Calculated properties

| crystal | system | functional | remark | result |
|---|---|---|---|---|
| hydroxylated (0001) surface of α-quartz SiO2 with 9.7 geminal silanol groups nm⁻² | etch step (*O)2Si(OH)2 + HF(g) → (*O)SiF(OH)2 + *OH (HF breaking the Si-O back bond), 1.44 nm² supercell | ωB97M-V//r2SCAN+rVV10 | not checked against measurements | initial-state adsorption energy E_ads (negative values indicate binding) -0.46 eV; energy change from the separated reactants to the product 0.07 eV; reaction energy ΔE = E(product) − E(separated reactants), most favorable site found -0.21 eV |
| dimer-reconstructed Si(100)-(2×1) surface with each dimer atom capped by one Cl | etch step (*Si)GeCl3 + Cl(g) → *Si• + GeCl4(g) (Cl• breaking the last Ge-Si back bond, from the Ge side; once the site has reacted with 2 Cl2; Ge in place of the reacting Si atom), 1.18 nm² supercell | RPBE//r2SCAN+rVV10 | not checked against measurements; includes the strain of a crowded layer; without the halogen atom's spin-orbit coupling | initial-state adsorption energy E_ads (negative values indicate binding) -0.14 eV; reaction energy ΔE = E(separated products) − E(separated reactants) -5.31 eV |
| AlN(10-10) passivated with NH2 on Al and H on N, one on each top-layer atom | reaction N-AlMe2* + NH3 → N-AlMe(NH2)* + CH4 (co-reactant's ligand exchange; following N-H* + AlMe3 → N-AlMe2* + CH4; the grafted Al is bonded to one N and one NH2 of the surface), 0.93 nm² supercell | rev-vdW-DF2//r2SCAN+rVV10 | not checked against measurements | binding energy before reaction (negative if bound) -0.34 eV; net reaction energy including product desorption, from separated reactants to separated products -0.53 eV; energy of reaction from isolated reactants to isolated products, at the best site identified -1.11 eV; reaction energy from separated reactants to adsorbed products, before desorption -0.71 eV; energy cost of desorbing the gaseous product from the surface 0.18 eV |
| otherwise H-terminated Si(001)-(2×1) | reaction GeH4(g) → GeH3* + H* (dissociative adsorption) at the two atoms of one dimer (bare Ge and bare Ge), 2.36 nm² supercell | r2SCAN+rVV10 | not checked against measurements | binding energy before reaction (negative if bound) -0.33 eV; energy change on going from the separated reactants to the product -1.95 eV |
| unpassivated, adsorbate-free Ge(001) surface, 2×1 | reaction SiH2Cl2(g) → SiHCl2* + H* (dissociative adsorption) at the two atoms of one dimer (bare Ge and bare Ge), 2.56 nm² supercell | RPBE//r2SCAN+rVV10 | not checked against measurements | binding energy before reaction (negative if bound) 0.15 eV; energy change on going from the separated reactants to the product -0.82 eV |
| bilayer-stepped 4H-SiC(0001), otherwise H-saturated | reaction C2H2(g) → C2H2* (addition to dangling bonds; one C atom bonds to each site) at an atom of a step's edge and a top atom bonded to it (bare C and bare Si), 2.62 nm² supercell | HSE06-D3(BJ)//r2SCAN+rVV10 | not checked against measurements | binding energy before reaction (negative if bound) -0.71 eV; energy change on going from the separated reactants to the product -3.19 eV |
| fluorinated monoclinic HfO2(001), with 7.6 bridging F per nm² | etch step HBr(g) → Br (on 1 Hf) + H (on 1 O) (HBr splitting its H-Br bond, starting over Hf and O), 1.06 nm² supercell | rev-vdW-DF2//r2SCAN+rVV10 | not checked against measurements; the surface is metastable, as it has a lower form | initial-state adsorption energy E_ads (negative values indicate binding) -0.48 eV; energy change from the separated reactants to the product -1.17 eV |
| clean In0.5Ga0.5P (110) | reaction AsH3(g) → AsH2* + H* (dissociative adsorption; AsH2 goes to the Ga atom and H to the P atom) at two bonded surface atoms (bare Ga and bare P), 1.36 nm² supercell | HSE06-D3(BJ)//r2SCAN+rVV10 | not checked against measurements; one random arrangement of the alloy | binding energy before reaction (negative if bound) -0.82 eV; energy change on going from the separated reactants to the product -1.16 eV |
| β-Si3N4(0001) with 6.0 F and 6.0 NH per nm² | etch step (*N)2(*NH)SiF + HCl(g) → (*N)2SiClF···*NH2 (HCl adding across the Si-N back bond (to *NH)), 1.50 nm² cell | HSE06-D3(BJ)//r2SCAN+rVV10 | not checked against measurements | binding energy of the reactant to the surface (negative if bound) -0.28 eV; E_rxn (product minus isolated reactants) 0.80 eV |